With r2SCAN, we obtain for W5Mo (C2/m) a shortest distance from Mo to its first shell of neighbours of 2.743 Å and a longest distance from Mo to its first shell of neighbours of 2.745 Å.
Calculations on Pt₃Al₃Ti₂ (R3̄m) with PET-OMat-S (machine-learned potential) yield a volume of 15 Å³/atom.
Calculations on YbCs₂BrCl₃ (Cmcm) with r2SCAN yield a formation energy of -2.5 eV/atom.
With r2SCAN, we obtain for Sn₃AgNi₄Ca₂ (P4̄m2) a density of states within about 0.2 eV of the Fermi level of 0.606 states/eV per atom.